With LDA, we obtain for monoclinic Sc6N5 (C2/m) a density of states within about 0.4 eV of the Fermi level of 0.264 states/eV per atom. With BEEF-vdW, we obtain for neutral v_Zr in cubic ZrIrCuAl (F-43m) (simulation box of 32 atoms) a density of states within about 0.4 eV of the Fermi level of 0.632 states/eV per atom. With r2SCAN+rVV10, we obtain for Nb substituting for Ti (site 1 of 3) in Ti5RuFe4 (P4/mmm) (1 in 20) (remark: doubtful) a density of states within about 0.4 eV of the Fermi level of 0.431 states/eV per atom. Calculations on cubic Cs2TaBr6 (Fm-3m) with PBEsol yield a density of states within about 0.4 eV of the Fermi level of 0.749 states/eV per atom. Calculations on Cu_Cr in hexagonal Cr2N (1 of 18 replaced) with r2SCAN+rVV10 yield a density of states within about 0.4 eV of the Fermi level of 0.966 states/eV per atom. Calculations on neutral v_Mg (site 1 of 5) in tetragonal CaMg14Zr (P4/mmm) (simulation box of 32 atoms) with r2SCAN+rVV10 yield a density of states within about 0.4 eV of the Fermi level of 0.555 states/eV per atom. Calculations on neutral v_Ga in cubic ZrFeCoGa (F-43m) (simulation box of 32 atoms) with BEEF-vdW yield a density of states within about 0.4 eV of the Fermi level of 1.004 states/eV per atom. Calculations on monoclinic Sn4AsSeS2 (P2/m) with HSE12 yield a density of states within about 0.4 eV of the Fermi level of 0.293 states/eV per atom. With PBEsol, we obtain for neutral Hf_i in triclinic Hf2Mo2C3 (P-1) (simulation box of 35 atoms) a density of states within about 0.4 eV of the Fermi level of 0.387 states/eV per atom. With HSE12s, we obtain for tetragonal HfPd14Al (P4/mmm) a density of states within about 0.4 eV of the Fermi level of 0.591 states/eV per atom. With r2SCAN+rVV10, we obtain for a neutral Xe interstitial in LaRu (P63/mmc) (32-atom cell) (remark: doubtful) a density of states within about 0.4 eV of the Fermi level of 0.598 states/eV per atom. With HSE06, we obtain for Ca_Nb in α-NbPd3 (1 of 9 replaced) a density of states within about 0.4 eV of the Fermi level of 0.328 states/eV per atom. With PBEsol, we obtain for neutral v_Ni (5-fold site) in triclinic HfTiNi2Si8 (P1) (simulation box of 36 atoms) a density of states within about 0.4 eV of the Fermi level of 0.388 states/eV per atom. Calculations on Ni_Cu (next to 6 Co and 6 Cu) in rhombohedral Co2Ag3Cu3 (R-3m) (16.7% Ni-doped) with PBEsol yield a density of states within about 0.4 eV of the Fermi level of 0.740 states/eV per atom, a spin polarisation near the Fermi level of -59.08 % and a largest spin moment on one atom of 1.754 μB. Calculations on a two-dimensional structure of Nb3WSe8 with HSE12 yield a density of states within about 0.4 eV of the Fermi level of 0.286 states/eV per atom. With LDA, we obtain for neutral v_S in rhombohedral In2S (R-3m) (simulation box of 24 atoms) a density of states within about 0.4 eV of the Fermi level of 0.367 states/eV per atom.